formula, space group, case, method, remark, result
Cu₄NiSn, "C2, No. 5", -, r²SCAN, -, density 9.299 g/cc; average nearest-neighbour interatomic distance 2.561 Å; unit cell dimension a 8.011 Å; b-axis length 4.537 Å; unit-cell parameter c 4.945 Å; β (conventional cell) 120.9 °
Mg2PbSnSe4, P2/m, -, M06-SX, -, theoretical minimum direct energy gap 1.281 eV
Mn₂FeGaN, "P4/mmm, No. 123", -, rMS-RPBEl, -, magnetization M 1.62 Bohr magnetons per atom
HfZr₂SiO₈, "Immm, No. 71", -, SevenNet-0+D3(BJ) (machine-learned potential), -, cell volume per atom 11.6 A^3/atom
BeCuGaSe3, Cm, Cm order with 57% unlike pairs, HSE06, -, cell volume per atom 20.4 A^3/atom
CuGaSi₂O₆, "R3, No. 146", at 20 GPa, HSE06, -, me* 0.40 m_0
CuAgSn₆, "R-3, No. 148", -, r²SCAN, -, formation enthalpy 0.17 eV atom⁻¹
RuIrNi₂Cu₈, "I4/mmm, No. 139", -, PBEsol, -, lowest optical phonon frequency at Γ (imaginary shown as negative) 82.01 cm-1
ZrIr₂Co, "P4/mmm, No. 123", -, HISS+SOC, -, elastic tensor component C13 182.9 GPa; elastic tensor component C33 374.5 GPa; elastic tensor component C44 166.1 GPa; VRH Poisson's ratio 0.251; polycrystalline longitudinal elastic wave velocity vl 5.131 km/s; polycrystalline transverse sound velocity 2.959 km/s
SnGe7, P-4m2, -, PBEsol, -, VRH shear modulus G 39.72 GPa; aggregate Young's modulus Y (VRH) 98.59 GPa; elastic tensor component C11 120.4 GPa; elastic tensor component C12 26.33 GPa; elastic tensor component C13 43.44 GPa; elastic tensor component C33 103.8 GPa
Al₂TaC₂, "Immm, No. 71", -, r²SCAN, -, unit cell dimension a 3.093 Å; b-axis length 4.018 Å; unit-cell parameter c 9.538 Å; density 7.255 g/cc; average nearest-neighbour interatomic distance 2.057 Å; min. Ta–1NN distance 2.183 Å
BaZrAs2, P63/mmc, -0.5% biaxial strain in the (10-10) plane, r²SCAN, -, unit-cell parameter c 14.74 Å; density 5.894 g/cc; average nearest-neighbour interatomic distance 2.893 Å; min. As–1NN distance 2.780 Å; d_max from As to its first coordination shell 2.788 Å; out-of-plane strain ε⊥ for the (10-10) orientation 0.418 %
TaNiGe, "P-62m, No. 189", -, SevenNet-0 (machine-learned potential), -, formation enthalpy -0.41 eV atom⁻¹
B₄BiAsSb₂, "Amm2, No. 38", -1.6% biaxial strain in the (001) plane, HSE06, -, strong-absorption onset (α = 10 μm⁻¹) 3.349 eV; reflectivity R(λ = 589 nm) 29.06 %; refractive index at 589 nm 3.339; k (589 nm) 0.021; refractive index at 193 nm 2.525; k (193 nm) 3.272
CsNaOsO4, I-4, -, PBEsol, -, lowest optical phonon frequency at Γ (imaginary shown as negative) 69.97 cm-1
IrNiCu₂, "C2/m, No. 12", -1% biaxial strain in the (100) plane, r²SCAN, -, unit cell dimension a 8.666 Å; b-axis length 2.540 Å; unit-cell parameter c 4.390 Å; density 13.23 g/cc; average nearest-neighbour interatomic distance 2.516 Å; min. Ni–1NN distance 2.536 Å
C₆Br₄O₆Ru₂, "C2/m, No. 12", -, HSE06+D3, -, theoretical energy gap 3.55 eV
Co₄FePtNi₁₂, "P-1, No. 2", -1% uniaxial strain along [100], HSE06, -, theoretical energy gap 0.00 eV
SnC₂N₂Se₂, "P-1, No. 2", at 3 GPa, MS1, -, theoretical energy gap 2.21 eV
Cs₃RhF₆, "C2/m, No. 12", -, PBEsol, doubtful, me* 2.13 m_0
NiAgIr₃, "Cm, No. 8", -, LDA, doubtful: it includes the strain energy of another functional's geometry, formation enthalpy 0.23 eV atom⁻¹
In₃Ag₂Co₂Sb₃, "P3m1, No. 156", at 8 GPa, HSE12s, -, theoretical energy gap 0.00 eV
C6H12Cl2HgN4Se3, P-1, -, HSE06+D3, -, theoretical energy gap 3.27 eV
FeAlSn, I4mm, +0.75% biaxial strain in the (001) plane, LAK, doubtful, mean in-plane normal stress in the tension-positive convention 0.236 GPa